Ruddlesden-Popper Ca3Ti2O7 | r2SCAN+rVV10 with PBEsol's Born charges and ε∞ (remark: this method missed its lab check; the cell is polar, so this may be a frozen ferroelectric's response) | static dielectric constant κ (at 0 K): 71.3
orthorhombic barium cerate (Pnma) | GGA-PBEsol | static dielectric constant κ (at 0 K): 27.8
orthorhombic lanthanum lutetium oxide (Pnma) | DFT-LDA | static dielectric constant κ (at 0 K): 29.1
rhombohedral praseodymium aluminate | r2SCAN+rVV10 with PBEsol's Born charges and ε∞ | static dielectric constant κ (at 0 K): 23.2
PrScO3 (Pnma) | DFT-LDA | static dielectric constant κ (at 0 K): 23.9
calcium oxide | DFT-LDA (remark: this method missed its lab check) | static dielectric constant κ (at 0 K): 14.9
cubic potassium tantalate (Pm-3m) | DFT-LDA (remark: the same calculation in r2SCAN+rVV10 missed its lab check; the soft mode is very sensitive to the pseudopotentials) | static dielectric constant κ (at 0 K): 161.0
Ruddlesden-Popper Sr3Hf2O7 (Cmc21) | r2SCAN+rVV10 with PBEsol's Born charges and ε∞ (remark: not checked against measurements) | static dielectric constant κ (at 0 K): 23.9